formula & symmetry & case & method & remark & result \\
\hline
silicon & Fd-3m, no. 227 & ordered Ga-for-Si substitution (1 per 16 Si sites), neutral Si15Ga cell of symmetry F-43m, in shear on (111) along [11-2], other stresses relaxed & DFT-PBEsol & - & Cauchy shear stress τ under 21% shear deformation 5.78 GPa; Cauchy shear stress τ under 24.5% shear deformation 5.97 GPa; Cauchy shear stress τ under 28% shear deformation 6.13 GPa; Cauchy shear stress τ under 31.5% shear deformation 6.03 GPa; Cauchy shear stress τ under 35% shear deformation 5.66 GPa \\
Rh & Fm-3m & in shear on (111) along [11-2], other stresses relaxed & DFT-r2SCAN & - & Cauchy shear stress τ under 17.5% shear deformation 12.0 GPa \\
aluminum nitride & P63mc, no. 186 & ordered Sn-for-Al substitution (1 per 8 Al sites), wurtzite structure, neutral Al7SnN8 cell of symmetry P3m1, in shear on (10-10) along [-12-10], other stresses relaxed & DFT-PBEsol & - & Cauchy shear stress τ under 17.5% shear deformation 13.6 GPa; Cauchy shear stress τ under 21% shear deformation 14.9 GPa; Cauchy shear stress τ under 24.5% shear deformation 15.2 GPa; Cauchy shear stress τ under 26.2% shear deformation 14.9 GPa; Cauchy shear stress τ under 28% shear deformation -14.1 GPa \\
gallium nitride & P63mc, no. 186 & wurtzite structure, in shear on (11-22) along [11-2-3], other stresses relaxed & DFT-r2SCAN & - & Cauchy shear stress τ under 21% shear deformation 21.8 GPa; Cauchy shear stress τ under 23.2% shear deformation 22.3 GPa; Cauchy shear stress τ under 24.5% shear deformation 22.2 GPa; Cauchy shear stress τ under 26.2% shear deformation 21.4 GPa; Cauchy shear stress τ under 28% shear deformation 18.5 GPa \\
indium phosphide & F-43m, no. 216 & ordered Ga-for-In substitution (1 per 8 In sites), neutral In7GaP8 cell of symmetry F-43m, in shear on (111) along [11-2], other stresses relaxed & DFT-r2SCAN & - & Cauchy shear stress τ under 42% shear deformation 4.91 GPa \\
molybdenum disilicide & I4/mmm, no. 139 & C11b structure, under a constant hydrostatic pressure of 8 GPa, in shear on (110) along [1-11], other stresses relaxed, stress and strain counted from the hydrostatic state & RPBE & - & Cauchy shear stress τ under 21% shear deformation 29.2 GPa; Cauchy shear stress τ under 24.5% shear deformation 30.3 GPa; Cauchy shear stress τ under 28% shear deformation 29.9 GPa; Cauchy shear stress τ under 31.5% shear deformation 27.3 GPa \\
WSi2 & I4/mmm & C11b structure, in shear on (011) along [100], other stresses relaxed & RPBE & past the first instability in r2SCAN & Cauchy shear stress τ under 17.5% shear deformation 24.9 GPa; Cauchy shear stress τ under 19.2% shear deformation 24.1 GPa; Cauchy shear stress τ under 21% shear deformation 22.5 GPa \\
titanium nitride & Fm-3m, no. 225 & in shear on (001) along [100], other stresses relaxed & DFT-PBEsol & - & Cauchy shear stress τ under 21% shear deformation 33.8 GPa; Cauchy shear stress τ under 24.5% shear deformation 37.4 GPa; Cauchy shear stress τ under 28% shear deformation 39.7 GPa; Cauchy shear stress τ under 29.8% shear deformation 40.0 GPa; Cauchy shear stress τ under 31.5% shear deformation 39.7 GPa; Cauchy shear stress τ under 35% shear deformation 36.7 GPa \\
RuAl & Pm-3m & in shear on (112) along [11-1], other stresses relaxed & DFT-r2SCAN & run without spin, though a magnetic state lies lower at the highest stress & Cauchy shear stress τ under 1.4% shear deformation 1.45 GPa; Cauchy shear stress τ under 3.5% shear deformation 3.65 GPa; Cauchy shear stress τ under 7% shear deformation 7.45 GPa; Cauchy shear stress τ under 10.5% shear deformation 11.3 GPa; Cauchy shear stress τ under 14% shear deformation 14.9 GPa; Cauchy shear stress τ under 17.5% shear deformation 18.0 GPa \\
gallium arsenide & F-43m, no. 216 & under a constant hydrostatic tension of 2 GPa, in shear on (111) along [11-2], other stresses relaxed, stress and strain counted from the hydrostatic state & DFT-r2SCAN & - & Cauchy shear stress τ under 21% shear deformation 5.48 GPa; Cauchy shear stress τ under 24.5% shear deformation 5.94 GPa; Cauchy shear stress τ under 28% shear deformation 6.28 GPa; Cauchy shear stress τ under 31.5% shear deformation 6.47 GPa; Cauchy shear stress τ under 35% shear deformation 6.53 GPa; Cauchy shear stress τ under 38.5% shear deformation 6.56 GPa \\
cobalt disilicide & Fm-3m, no. 225 & fluorite-type structure, under a constant hydrostatic pressure of 8 GPa, in shear on (001) along [110], other stresses relaxed, stress and strain counted from the hydrostatic state & RPBE & - & Cauchy shear stress τ under 1.4% shear deformation 1.30 GPa; Cauchy shear stress τ under 3.5% shear deformation 3.24 GPa; Cauchy shear stress τ under 7% shear deformation 6.19 GPa; Cauchy shear stress τ under 10.5% shear deformation 8.40 GPa \\
lanthanum oxide & P-3m1, no. 164 & A-type structure, in shear on (11-20) along [0001], other stresses relaxed & DFT-r2SCAN & the indices depend on the axes' setting, which may be turned 180° about c from the usual one & Cauchy shear stress τ under 38.5% shear deformation 5.83 GPa \\
germanium & Fd-3m, no. 227 & under a constant hydrostatic pressure of 8 GPa, in shear on (111) along [11-2], other stresses relaxed, stress and strain counted from the hydrostatic state & DFT-PBEsol & - & Cauchy shear stress τ under 21% shear deformation 4.13 GPa; Cauchy shear stress τ under 22.8% shear deformation 4.06 GPa; Cauchy shear stress τ under 24.5% shear deformation 3.93 GPa \\